Calculated properties

crystal & symmetry & system & theory & result \\
\hline
Ga2 S2 Te1 & No. 109 & gap: G0W0, wavelength: 589, thickness: 500 & r²SCAN with independent particles and G0W0's gap & polarization anisotropy of the absorption onset 0.05 eV; α at λ = 589 nm 0.00 per μm; photovoltaic efficiency limit for an absorber thickness of 500 nm 0.4 %; independent-particle electronic dielectric constant 5.62; Abbe number 16.3 \\
Mn2 O5 Tm1 & No. 55 & gap: HSE06, wavelength: 365, thickness: 500 & r²SCAN with independent particles and HSE06's gap & polarization anisotropy of the absorption onset 0.14 eV; α at λ = 365 nm 4.73 per μm; photovoltaic efficiency limit for an absorber thickness of 500 nm 4.0 %; independent-particle electronic dielectric constant 5.23; Abbe number 14.8 \\
Ge3 Se2 Te1 & No. 156 & - & r²SCAN with independent particles and HSE06's gap & polarization anisotropy of the absorption onset 0.14 eV; independent-particle electronic dielectric constant 27.17; photovoltaic efficiency limit for an absorber thickness of 500 nm 20.3 %; α at λ = 589 nm 73.87 per μm \\
Al1 Cd1 Sb1 Te1 & No. 31 & gap: own, wavelength: 589, thickness: 500 & r²SCAN with independent particles and HSEsol's gap & polarization anisotropy of the absorption onset 0.11 eV; α at λ = 589 nm 2.17 per μm; photovoltaic efficiency limit for an absorber thickness of 500 nm 22.1 %; independent-particle electronic dielectric constant 8.67 \\
MgCdTe2 & P-4m2 & - & r²SCAN+rVV10 with independent particles and HSE06's gap & polarization anisotropy of the absorption onset 0.05 eV; independent-particle electronic dielectric constant 6.04; photovoltaic efficiency limit for an absorber thickness of 500 nm 13.9 %; α at λ = 589 nm 0.00 per μm \\
BaSr3Ti4O12 & P4/mmm & gap: own, wavelength: 589, thickness: 500 & r²SCAN with independent particles and r²SCANh's gap & polarization anisotropy of the absorption onset 0.01 eV; α at λ = 589 nm 0.00 per μm; photovoltaic efficiency limit for an absorber thickness of 500 nm 1.6 %; independent-particle electronic dielectric constant 5.17; Abbe number 15.7 \\
CuBS2 & I-42d & - & r²SCAN with independent particles and HSE06's gap & polarization anisotropy of the absorption onset 0.25 eV; independent-particle electronic dielectric constant 7.11 \\
Mg1 Te4 Zn3 & No. 121 & gap: own, wavelength: 589, thickness: 500 & r²SCAN with independent particles and r²SCANh's gap & polarization anisotropy of the absorption onset 0.00 eV; α at λ = 589 nm 0.00 per μm; photovoltaic efficiency limit for an absorber thickness of 500 nm 11.0 %; independent-particle electronic dielectric constant 6.62 \\